[DFT-HSE06] rutile GeO2 (P42/mnm), Nb on Ge's site, net spin 0 μB at charge +1 and 1 μB at charge 0: ΔQ in the one-dimensional configuration coordinate diagram (+1/0) = 1.01 amu^½ Å, max. atomic displacement, +1/0 = 0.06 Å
[PBEsol on rescaled r²SCAN geometries] one additional O atom incorporated in an amorphous Ta39Al14N47 matrix, ensemble average over cells, no zero-point contribution (remark: not checked against measurements; a most stable site has a host atom moved to another place, and a lower one may have been missed; a lower path may have been missed; an unconverged hop may be higher; the glass itself settled at a site, which makes this unsure; for H in metallic glasses such barriers are mostly above the measured ones; a learned potential made the glass): diffusion activation energy E_D = 2.36 eV
[DFT-r2SCAN] MgZnO2, Pmc2₁ phase, with 12.5% of Mg replaced by Sb (2.6 × 10^21 cm^-3), ordered alloy, periodic neutral dopants, undoped r2SCAN lattice, site symmetry m, no SOC (remark: not checked against measurements; the host is distorted throughout the cell; another form is close in energy, and other methods may prefer it): theoretical average energy of the spin-majority Sb p gap state, referenced to the valence-band maximum = 2.97 eV, theoretical lower edge of the majority-spin Sb p in-gap level relative to the valence band maximum = 2.89 eV, theoretical upper edge of the majority-spin Sb p in-gap level relative to the VBM = 3.04 eV, occupancy f of the majority-spin gap level with Sb p character = 100 %, percentage of the majority-spin Sb p in-gap level residing on the Sb atom = 50 %
[r²SCAN on r²SCAN+rVV10 geometries] W-site-doped 2H-WS2 (P63/mmc) with an atomic ratio Zr/(W + Zr) of 4.17% (7.7×10²⁰ cm⁻³), bulk layered material, ordered neutral dopants, lattice constants fixed at pristine r2SCAN+rVV10 values, SOC neglected (remark: not checked against measurements; its carriers just fill a band of the ordered array, and might be free in a random alloy): energy of the conduction-band valley at fractional position 0.25 along the K→H line relative to the conduction-band minimum, undoped host = 0.168 eV, doping-induced change in the separation from the CB minimum of the conduction valley at 0.25 of the way from K to H = 0.029 eV
[ωB97X-D3(BJ)] transition state for conversion of Al(CH3)2(OH) and H2O into Al(CH3)(OH)2 and CH4 by homogeneous vapor-phase protonolysis, on the singlet potential energy surface: incipient H–C bond distance = 1.49 Å, Mayer's bond order for the nascent hydrogen-carbon bond = 0.37
[LAK on r²SCAN geometries] a-InGaO (In:Ga = 1:2), Ga atom (bonded to 5 O; to 4 O without the defect; 2.15 Å from the defect) at an O vacancy (charge +2; the missing O was bonded to 1 In and 2 Ga; nearest metals Ga at 2.1 Å, Ga at 2.4 Å, Ga at 2.8 Å, In at 3.2 Å and Ga at 3.4 Å) (remark: such values missed their lab check; a learned potential made the glass; includes a lasting rearrangement of the glass): ⁷¹Ga quadrupolar coupling constant C_Q = 25.0 MHz
[PBEsol on rescaled r²SCAN geometries] Pt2Al3 (P-3m1), free-standing 3.11 nm thick (0001) film, 30 atomic layers, both faces Al-terminated and cut 0.97 Å above the next Pt layer, 300 K, current along [1-100] (remark: not checked against measurements): ballistic conductance divided by width (G_b/W) = 19.3 G₀/nm, G_ballistic/A = 0.481 ×10¹⁵ S/m², (G_bal/A)/(G_bal/A)_bulk = 0.989, conductivity normalised by its bulk value at the same constant τ = 0.923
[DFT-r2SCAN] Si diffusion in bulk hcp Ru (remark: this method missed its lab check): relative energy of substitutional Si, referenced to the most stable Si state there = 0.00 eV, ΔE(Si_Ru–V_Ru) vs. the lowest-energy Si configuration there = 2.53 eV
[DFT-PBEsol] hydroxylated (101) face of α-cristobalite SiO2 with 4.9 OH nm⁻² present as single silanols, band of the O-H stretch of weakly hydrogen-bonded OH bonded to Si (the lower in wavenumber of 2 such; one mode per cell) at the reacting site before the step O-Hf(C5H5)2Cl* + H2O → O-Hf(C5H5)2(OH)* + HCl (earlier: HfCp2Cl2 binds at O-H and loses Cl as HCl), cell covering 1.6 square nanometres (remark: not checked against measurements): per-cell infrared absorption intensity for light polarized normal to the surface = 140 km/mol
[DFT (LDA)] Sr and Zr co-doped wurtzite GaN (4.17% and 4.17% of cation sites, respectively), unstressed, one Ga44Sr2Zr2N48 SQS, +P to −P along the lowest unconstrained path located, 48 f.u. switched (remark: not checked against measurements): energy barrier for polarization reversal = 103.5 meV per formula unit
[PBEsol on HSE06 geometries] β-Ga2O3, Rh substitutional on Ga, charge +2, spin 1, on the Ga site with 6 O at a mean 2.00 Å, about Cs symmetry: summed spin population Σρ(Ga) = 0.02 electrons, summed spin population Σρ(O) = 1.08 electrons, summed spin population Σρ(Rh) = 0.90 electrons
[DFT-r2SCAN] Al (Fm-3m), (111) cleavage with Si replacing Al atoms at the fracture plane, silicon sheet concentration 3.63/nm², equivalent to 1 in every 4 primitive planar cells, neutral supercell, to be split at an interlayer distance of 2.30 Å, Si in the still intact crystal (remark: estimated from the stress that remains): out-of-plane expansion at the sheet = -0.04 Å
[r²SCAN on HSE06 geometries] wurtzite GaN, Hg substitutional on Ga, Q = 0, S = 1/2, point group ~Cs: summed spin population Σρ(Ga) = -0.01 electrons, summed spin population Σρ(Hg) = 0.07 electrons, summed spin population Σρ(N) = 0.94 electrons
[r²SCAN on HSE06 geometries] zincite (ZnO), S–Li defect pair (S_O–Li_Zn), charge 0, spin 1/2, about Cs symmetry, nucleus: S with 3 Zn at 2.28 to 2.30 Å and 1 Li at 2.43 Å, part of the defect and with the most spin (remark: this charge is never the stable one; the isotropic part lacks core polarization): ³³S Fermi contact hyperfine coupling = 30.9 MHz, uniaxial hyperfine constant (A∥ − a)/2 of sulfur-33 = 37.7 MHz
[HSE06 ΔSCF on r²SCAN geometries] a-InGaZnO (In:Ga:Zn = 1:3:2), O atom (neighbours Ga at 1.87 Å (which has 4 O), Ga at 2.05 Å (3 O), In at 2.23 Å (6 O), In at 2.23 Å (6 O); 3.35 Å from the defect) at an O vacancy holding one H (charge -1; as H on metal; the missing O was bonded to 2 Ga and 1 Zn; nearest metals Ga at 1.6 Å, Zn at 1.7 Å, Ga at 1.9 Å, Ga at 2.9 Å and Zn at 3.4 Å) (remark: not checked against measurements; a learned potential made the glass; it may ionize in a larger cell; metals trap two of the electrons, and in HSE06 such forms are almost never as stable as charge +1; without the cell's charged background, about 0.2 eV higher per unit of positive charge): oxygen 1s core-level binding energy minus its mean value in the film without defects = -0.38 eV
[r²SCAN+rVV10 on rescaled r²SCAN geometries] Ta2N (P-31m), bound S–vacancy pair, with the vacancy on the N site,, most stable of the nonequivalent N vacancy sites (remark: not checked against measurements; the lowest interstitial has a host atom off its site, which may take a high barrier to reach; in the undisturbed crystal it would dissolve less, bind to vacancies more strongly and perhaps move faster): common logarithm of the vacancy content per matrix atom that puts half of the S in S–vacancy complexes at 100 °C = -36.3, common logarithm of the vacancy content per matrix atom that puts half of the S in S–vacancy complexes at 400 °C = -20.2, common logarithm of the vacancy content per matrix atom that puts half of the S in S–vacancy complexes at 800 °C = -12.7
[DFT-HSE06] interstitial H near the interface of pseudomorphic In0.5Ga0.5P on GaAs(001), 7.1 Å into the GaAs from interface 1, bonded to 1 As + 1 Ga at charge +1, bonded to 1 Ga at charge -1 (remark: one site in one model): net magnetic moment (spin only) in charge state 0 = 1 Bohr magnetons, shortest bond length of the H atom, to Ga, charge state 0 = 1.671 Å, atomic charge of H in the intrinsic atomic orbital basis, charge state 0 = -0.07 e, peak single-atom spin from Hirshfeld population analysis, on As, in the 0 charge state = 0.33 Bohr magnetons
[ωB97M-V/SMD//B3LYP-D4] the aqueous reaction HOCl + GeH2(SiH3)2 → HCl + GeH(OH)(SiH3)2, undissociated molecules at 1 mol/L in pure water, no explicit solvent (remark: checked against only a few measurements): G(products) − G(reactants) at 25 °C = -261.2 kJ/mol, ΔE_elec of reaction = -267.9 kJ/mol
[DFT-r2SCAN] a-InGaZnO (In:Ga:Zn = 2:1:2), Zn atom (with a share of the trapped electrons; neighbours O at 1.91, 2.03, 2.18 and 2.34 Å; nearest metal Zn at 2.44 Å; 2.59 Å from the defect) at interstitial H (charge -1; as a hydroxyl; nearest metals Zn at 2.6 Å, In at 2.6 Å, In at 2.9 Å, In at 2.9 Å and In at 3.0 Å) (remark: a learned potential made the glass; it may ionize in a larger cell; metals trap two of the electrons, and in HSE06 such forms are almost never as stable as charge +1): additional s electron count in the atom's sphere compared with its defect-free value = 0.06
[TASK] Si vacancy near the Si4O5N2/Si(001) interface, Si side of interface 1, 7.7 Å in, site bound to 4 Si (remark: one site in one model; a broken-symmetry spin state; the same calculation in HSE06 missed its lab check): ε(0/-1) − E_VBM, Si = 0.53 eV
[r²SCAN+rVV10] AlN(0001) (0.75 ML NH2 and 0.25 ML NH3 filling the Al top sites) + 4.0 HCl adsorbed per nm², simulation cell with a 1.00 nm² cross-section parallel to the surface (remark: the polar slab has an unscreened field): N_broken (back bonds, per cell) = 0
[PBE0-D3(BJ) on r²SCAN+rVV10 geometries] amorphous silicon oxycarbide with 9% C and no H (modelled as Si42C10O64), reaction Si-C + HCl → Si-Cl + H-C of one molecule with one Si-C bond, at one 1.97 Å bond picked for a low transition state, with the attacked Si bonded to 2 O and 2 C, and the leaving C to 4 Si at angles of 84°, 104° and 129° to the bond (remark: barely checked against measurements; the glass is a bond-switching model; probably about 0.2 eV too low, to judge by coupled cluster on molecules): energy of the transition state with respect to the separated reactants (free molecule and glass) = 1.20 eV, ΔE‡ relative to the molecule's lowest minimum beside the bond = 1.50 eV
[DFT-r2SCAN] Si (Fd-3m), Ni_i at the Frank partial (vacancy type), Burgers vector 1/3⟨111⟩, line along ⟨110⟩, fault plane (111), core structure: 5/7 ring, with every atom fourfold, one defect per 15.4 Å of line: distance between Ni and its closest neighboring atom at the core, charge 0 = 2.18 Å, q_Löwdin(Ni) at the dislocation core, defect charge q = 0 = 0.52 e, distance of the lowest-energy site from the dislocation core centre, charge state 0 = 1.7 Å, excess Voronoi cell volume in the defect-free core at its preferred segregation site (charge state 0) = 2.8 %
[optB88-vdW//rev-vdW-DF2] Al(N(CH3)2)(CH3)2* → Al(CH3)2* + N(CH3)2* on the Al-terminated D0_23-ZrAl3(110) surface (remark: the same calculation in rev-vdW-DF2 missed its lab check): activation energy from the adsorbed reactant = 0.99 eV, transition-state energy relative to the gas-phase reactant = -0.98 eV
[PW6B95-D3(BJ)//ωB97X-D3(BJ)] gas-phase addition reaction of MoOCl3 with Si2H6 giving Mo(SiH3O)(SiH3)Cl3 (remark: not checked against measurements): molar reaction enthalpy Δ_rH at T = 298 K = -60.2 kJ/mol
[DFT-r2SCAN] HfO2, tetragonal, S.G. P42/nmc, cation sites 6.25% La and 3.12% W, zero external stress, random alloy modelled by one Hf29La2WO64 SQS (remark: the same calculation in r2SCAN+rVV10 missed its lab check; the tetragonal cell is distorted, and is tetragonal only on average): mean strain-clamped static permittivity, electronic plus ionic = 44.1, minimum principal value of the static relative permittivity tensor at fixed strain = 21.5, ε_2^S (static, ε_1^S ≤ ε_2^S ≤ ε_3^S, principal values) = 46.6, highest principal static relative permittivity at constant strain = 64.3
[binary-encounter-Bethe (BEB) theory on G0W0 levels//ωB97X-D3(BJ)] gaseous VOCl3, name: trichlorooxovanadium (remark: not checked against measurements): ⟨σ_ion v⟩ for Maxwellian electrons at kT_e = 2 eV = 1.8e-16 m³/s, ⟨σ_ion v⟩ for Maxwellian electrons at kT_e = 3 eV = 2e-15 m³/s, ⟨σ_ion v⟩ for Maxwellian electrons at kT_e = 5 eV = 1.6e-14 m³/s, ⟨σ_ion v⟩ for Maxwellian electrons at kT_e = 10 eV = 9.3e-14 m³/s
[binary-encounter-Bethe (BEB) theory on G0W0 levels//ωB97X-D3(BJ)] gaseous SiCl2(NH3), name: amminedichlorosilicon (remark: not checked against measurements): ⟨σ_ion v⟩ for Maxwellian electrons at kT_e = 2 eV = 6.1e-16 m³/s, ⟨σ_ion v⟩ for Maxwellian electrons at kT_e = 3 eV = 4.3e-15 m³/s, ⟨σ_ion v⟩ for Maxwellian electrons at kT_e = 5 eV = 2.4e-14 m³/s, ⟨σ_ion v⟩ for Maxwellian electrons at kT_e = 10 eV = 1.1e-13 m³/s
[optB88-vdW//rev-vdW-DF2] CHC(ads) on NbSi2(10-12) with Si termination and a precoverage of 11.7 Si/nm², 1.53 nm² of surface per periodic cell (remark: the same calculation in rev-vdW-DF2 missed its lab check on clean surfaces; the surface itself rearranges; the layer has a lower arrangement that the search missed): formation energy referenced to gas-phase CH4 and H2 = 2.91 eV, ΔΔE_ads vs. clean surface (positive = weaker binding) = 0.82 eV
[PBEsol on r²SCAN+rVV10 geometries] short-circuited Cu(110)/Hf0.5Zr0.5O2(001)/Cu(110) capacitor with a polar Pca2_1 film, t_FE = 8 cation layers, ordered alloy, Cu (FCC) strained to match the FE, single domain, abrupt metal/FE interfaces, P = 0 for cubic fluorite (remark: the same calculation in r2SCAN+rVV10 missed its lab check; includes any change in the interface's bonding): Δφ_Bn on switching P from pointing toward the electrode to pointing away from it = -0.43 eV
[HSE06 on r²SCAN geometries] melt-quenched amorphous InGaZnO4 (quench rate 270 K/ps), Ga atom (neighbours O at 1.79, 1.89 and 1.91 Å; nearest metal Zn at 2.69 Å; 1.82 Å from the defect) with the most spin in its sphere at an O vacancy holding one H (charge 0; as H on metal; the missing O was bonded to 1 In, 1 Ga and 2 Zn; nearest metals Ga at 1.8 Å, Zn at 1.9 Å, Zn at 2.2 Å, In at 2.4 Å and Zn at 3.4 Å) (remark: not checked against measurements; a learned potential made the glass; it may ionize in a larger cell; this method's Ga and In couplings were 30 to 70% too small in two measured radicals; the isotropic part lacks core polarization; this form is never the stable one in HSE06): isotropic component of the ⁶⁹Ga hyperfine coupling tensor = 1322 MHz, principal hyperfine parameter A_ii(⁶⁹Ga), smallest by absolute value = 1272 MHz, principal ⁶⁹Ga hyperfine coupling constant of intermediate magnitude = 1276 MHz, principal ⁶⁹Ga HFCC (largest in magnitude) = 1418 MHz
[DFT-HSE06] HfZrO4 (Pc), vacancy–La defect pair (V_O–La_Zr), O site, CN = 1 Hf + 2 Zr, ⟨d⟩ = 2.11 Å, M = 0 μB (q = -1) and 1 μB (q = -2) (remark: one charge is never the lowest (negative U)): ΔQ in the one-dimensional configuration coordinate diagram (-1/-2) = 2.26 amu^½ Å, max. atomic displacement, -1/-2 = 0.12 Å